DFT results

Formula  Space group  Case  Theory  Result
Sn3MgCu2S8  No. 166  Mössbauer signal from 119Sn nuclei  r²SCAN  Sn IS vs. CaSnO3 or SnO2 1.28 mm/s; tin quadrupole splitting Δ -0.43 mm/s; electric field gradient Vzz at Sn 5.20 ×10²¹ V/m²; electric field gradient asymmetry η at the tin nucleus 0.06
SnPd15Sc4  No. 123  Mössbauer signal from 119Sn nuclei  r²SCAN  Sn IS vs. CaSnO3 or SnO2 1.74 mm/s; tin quadrupole splitting Δ 0.01 mm/s
SnInHf6  No. 123  Mössbauer signal from 119Sn nuclei  r²SCAN  Sn IS vs. CaSnO3 or SnO2 1.39 mm/s; tin quadrupole splitting Δ 0.05 mm/s; electric field gradient Vzz at Sn -0.61 ×10²¹ V/m²; electric field gradient asymmetry η at the tin nucleus 0.00
SnMnI4  No. 12  Mössbauer signal from 119Sn nuclei  r2SCAN+rVV10  Sn IS vs. CaSnO3 or SnO2 4.05 mm/s; tin quadrupole splitting Δ -0.12 mm/s; electric field gradient Vzz at Sn 1.34 ×10²¹ V/m²; electric field gradient asymmetry η at the tin nucleus 0.61
SnRb4O4  No. 2  Mössbauer signal from 119Sn nuclei  r²SCAN  Sn IS vs. CaSnO3 or SnO2 0.65 mm/s; tin quadrupole splitting Δ 0.30 mm/s; electric field gradient Vzz at Sn -3.39 ×10²¹ V/m²; electric field gradient asymmetry η at the tin nucleus 0.73
SnAuSr2  No. 123  Mössbauer signal from 119Sn nuclei  r²SCAN  Sn IS vs. CaSnO3 or SnO2 2.16 mm/s; tin quadrupole splitting Δ -1.58 mm/s; electric field gradient Vzz at Sn 19.1 ×10²¹ V/m²; electric field gradient asymmetry η at the tin nucleus 0.00
SnHg3Te2Cl6  No. 12  Mössbauer signal from 119Sn nuclei  r2SCAN+rVV10  Sn IS vs. CaSnO3 or SnO2 0.71 mm/s; tin quadrupole splitting Δ 0.11 mm/s; electric field gradient Vzz at Sn -1.33 ×10²¹ V/m²; electric field gradient asymmetry η at the tin nucleus 0.29
SnHg2Cs2I4  No. 139  Mössbauer signal from 119Sn nuclei  r2SCAN+rVV10  Sn IS vs. CaSnO3 or SnO2 3.57 mm/s; tin quadrupole splitting Δ 0.74 mm/s; electric field gradient Vzz at Sn -8.93 ×10²¹ V/m²; electric field gradient asymmetry η at the tin nucleus 0.00
SnPd5Mn  No. 123  Mössbauer signal from 119Sn nuclei  r²SCAN  Sn IS vs. CaSnO3 or SnO2 1.69 mm/s; tin quadrupole splitting Δ 0.68 mm/s; electric field gradient Vzz at Sn -8.20 ×10²¹ V/m²; electric field gradient asymmetry η at the tin nucleus 0.00
Sn2AlTi5  No. 140  Mössbauer signal from 119Sn nuclei  r²SCAN  Sn IS vs. CaSnO3 or SnO2 1.66 mm/s; tin quadrupole splitting Δ -0.81 mm/s; electric field gradient Vzz at Sn 8.93 ×10²¹ V/m²; electric field gradient asymmetry η at the tin nucleus 0.76
Sn2GeF8  No. 12  Mössbauer signal from 119Sn nuclei  r2SCAN+rVV10  Sn IS vs. CaSnO3 or SnO2 3.85 mm/s; tin quadrupole splitting Δ 1.95 mm/s; electric field gradient Vzz at Sn -23.4 ×10²¹ V/m²; electric field gradient asymmetry η at the tin nucleus 0.20
SnCu2Pt5  No. 55  Mössbauer signal from 119Sn nuclei  r²SCAN  Sn IS vs. CaSnO3 or SnO2 1.24 mm/s; tin quadrupole splitting Δ 0.75 mm/s; electric field gradient Vzz at Sn -8.68 ×10²¹ V/m²; electric field gradient asymmetry η at the tin nucleus 0.49